Computed values

* NbMo2B4 (space group Immm): r²SCAN B–B nearest-neighbor distance 1.82 Å, nearest-neighbour bond length d(Mo–B) 2.31 Å, nearest-neighbour bond length d(Nb–B) 2.41 Å
* TiVInC (space group P-6m2): r²SCAN nearest-neighbour bond length d(V–C) 2.05 Å, nearest-neighbour bond length d(Ti–C) 2.10 Å, nearest-neighbour bond length d(V–In) 2.92 Å, nearest-neighbour bond length d(Ti–In) 3.01 Å